Relaxed structures from a DFT study of these cases:
- interstitial B in Hf (P63/mmc)
- a neutral Hf vacancy in Hf (P63/mmc)
- B trapped at a vacancy in Hf (P63/mmc)
- B migration by the interstitial mechanism in Hf (P63/mmc)

They can include metastable forms, forms that only their symmetry keeps from distorting, and reference structures, such as a clean host or a free molecule. Many lattices were held, and may come from another functional. Learned potentials proposed many of the starting structures, and made any amorphous part.

A supercell (1 B and 96 Hf atoms), relaxed in r2SCAN:
97
Lattice="12.7731 0 0 -6.3866 11.0618 0 0 0 15.106" pbc="T T T"
Hf -0.022 1.857 1.229
Hf 3.191 1.869 1.183
Hf 6.405 1.855 1.228
Hf -3.194 7.353 1.228
Hf 3.192 7.376 1.249
Hf -4.813 10.13 1.183
Hf -1.579 10.13 1.178
Hf 9.577 1.847 1.259
Hf -1.601 4.611 1.258
Hf 1.596 4.619 1.253
Hf 4.786 4.617 1.256
Hf 7.979 4.612 1.259
Hf 0.004 7.373 1.255
Hf 6.378 7.375 1.256
Hf 1.6 10.137 1.254
Hf 4.781 10.137 1.253
B 3.193 0 2.517
Hf 7.991 0.926 3.783
Hf 11.173 0.925 3.782
Hf -0.005 3.69 3.782
Hf 3.194 3.71 3.809
Hf 6.395 3.688 3.78
Hf 9.581 3.687 3.788
Hf -1.595 6.444 3.783
Hf 7.987 6.446 3.78
Hf 1.6 6.452 3.778
Hf 4.793 6.451 3.777
Hf 0.022 9.206 3.807
Hf 3.196 9.216 3.778
Hf 6.367 9.207 3.809
Hf 1.579 0.933 3.857
Hf 4.811 0.932 3.852
Hf -3.191 9.195 3.853
Hf 9.578 1.847 6.306
Hf -0.025 1.858 6.313
Hf 3.193 1.859 6.317
Hf 6.407 1.857 6.312
Hf -1.6 4.609 6.306
Hf 1.588 4.613 6.304
Hf 4.795 4.614 6.303
Hf 7.982 4.61 6.304
Hf -3.195 7.351 6.312
Hf -0.001 7.369 6.304
Hf 3.193 7.375 6.285
Hf 6.385 7.369 6.303
Hf -4.803 10.133 6.316
Hf -1.587 10.135 6.315
Hf 1.601 10.145 6.304
Hf 4.782 10.146 6.304
Hf 1.594 0.924 8.827
Hf 4.795 0.923 8.826
Hf 7.988 0.921 8.817
Hf 11.175 0.922 8.818
Hf 0 3.69 8.818
Hf 3.194 3.692 8.825
Hf 6.389 3.69 8.817
Hf 9.581 3.687 8.819
Hf -1.593 6.45 8.817
Hf 1.6 6.454 8.812
Hf 4.79 6.453 8.813
Hf 7.983 6.45 8.817
Hf -3.191 9.215 8.826
Hf 0.005 9.216 8.823
Hf 3.195 9.216 8.812
Hf 6.383 9.216 8.825
Hf -0.006 1.847 11.319
Hf 3.191 1.849 11.315
Hf 6.389 1.848 11.317
Hf 9.578 1.848 11.33
Hf -1.601 4.61 11.33
Hf 1.592 4.614 11.324
Hf 4.79 4.614 11.325
Hf 7.982 4.61 11.329
Hf -3.195 7.371 11.317
Hf -0.001 7.374 11.324
Hf 3.191 7.376 11.323
Hf 6.383 7.374 11.325
Hf -4.795 10.141 11.315
Hf -1.595 10.14 11.314
Hf 1.597 10.142 11.324
Hf 4.784 10.143 11.324
Hf 1.586 0.928 13.827
Hf 4.802 0.93 13.826
Hf 7.99 0.917 13.838
Hf 11.172 0.919 13.839
Hf 0.001 3.694 13.838
Hf 3.194 3.712 13.83
Hf 6.387 3.694 13.838
Hf -1.588 6.45 13.838
Hf 7.978 6.45 13.838
Hf 1.6 6.454 13.836
Hf 4.79 6.453 13.838
Hf -3.194 9.205 13.826
Hf 0.024 9.205 13.829
Hf 3.194 9.216 13.836
Hf 6.366 9.206 13.83
Hf 9.58 3.688 13.857

A supercell (1 B and 95 Hf atoms), relaxed in r2SCAN:
96
Lattice="12.7731 0 0 -6.3866 11.0618 0 0 0 15.106" pbc="T T T"
Hf 0.035 1.823 1.2
Hf 9.584 1.826 1.217
Hf -1.581 4.614 1.216
Hf 1.634 4.611 1.215
Hf -1.6 10.142 1.239
Hf 4.807 10.105 1.215
Hf 3.207 1.84 1.274
Hf 6.382 1.832 1.262
Hf 4.792 4.605 1.262
Hf 7.978 4.612 1.254
Hf -3.186 7.384 1.262
Hf 0.008 7.377 1.26
Hf 3.194 7.373 1.26
Hf 6.391 7.374 1.262
Hf -4.78 10.129 1.274
Hf 1.598 10.131 1.26
B -1.528 2.727 2.564
Hf 11.162 0.831 3.825
Hf 4.78 0.883 3.777
Hf 7.957 0.905 3.812
Hf 0.072 3.744 3.825
Hf 3.18 3.719 3.776
Hf 6.375 3.682 3.783
Hf -1.596 6.483 3.811
Hf 1.611 6.453 3.782
Hf 4.793 6.45 3.787
Hf 7.982 6.465 3.783
Hf -3.165 9.245 3.777
Hf -0.009 9.223 3.775
Hf 3.2 9.205 3.782
Hf 6.352 9.213 3.776
Hf 9.591 3.68 3.862
Hf 3.164 1.85 6.254
Hf 6.361 1.848 6.301
Hf 9.557 1.824 6.323
Hf -1.592 4.638 6.323
Hf 1.609 4.619 6.328
Hf 4.779 4.607 6.301
Hf 7.956 4.624 6.304
Hf -3.21 7.393 6.301
Hf 0.003 7.386 6.3
Hf 3.188 7.377 6.305
Hf 6.383 7.384 6.301
Hf -1.613 10.149 6.3
Hf 1.587 10.13 6.3
Hf 4.787 10.124 6.328
Hf -4.811 10.161 6.254
Hf -0.041 1.866 6.364
Hf 1.599 0.919 8.735
Hf 4.774 0.932 8.804
Hf 7.972 0.916 8.825
Hf 11.179 0.923 8.832
Hf 0 3.684 8.832
Hf 3.197 3.671 8.81
Hf 6.392 3.689 8.815
Hf 9.572 3.691 8.818
Hf 7.985 6.446 8.815
Hf -1.598 6.464 8.824
Hf 1.598 6.456 8.816
Hf 4.79 6.452 8.814
Hf -3.211 9.226 8.804
Hf -0.003 9.219 8.812
Hf 3.19 9.215 8.816
Hf 6.402 9.222 8.81
Hf 0.021 1.831 11.329
Hf 3.18 1.834 11.319
Hf 6.379 1.846 11.328
Hf 9.577 1.849 11.324
Hf -1.604 4.608 11.324
Hf 1.603 4.617 11.321
Hf 4.795 4.607 11.329
Hf 7.982 4.609 11.324
Hf -3.199 7.379 11.328
Hf 0.001 7.375 11.327
Hf 3.197 7.371 11.329
Hf 6.39 7.37 11.329
Hf -1.593 10.137 11.32
Hf 1.596 10.138 11.327
Hf 4.786 10.13 11.321
Hf -4.788 10.155 11.319
Hf 4.792 0.923 13.838
Hf 7.975 0.908 13.842
Hf 11.189 0.913 13.832
Hf 0.013 3.68 13.831
Hf 3.212 3.664 13.837
Hf 6.397 3.685 13.848
Hf 9.573 3.69 13.843
Hf 7.99 6.444 13.848
Hf -1.589 6.466 13.842
Hf 1.604 6.457 13.841
Hf -3.194 9.215 13.838
Hf 0.005 9.215 13.843
Hf 3.192 9.209 13.841
Hf 6.415 9.212 13.837
Hf 1.639 0.897 13.894
Hf 4.794 6.45 13.861
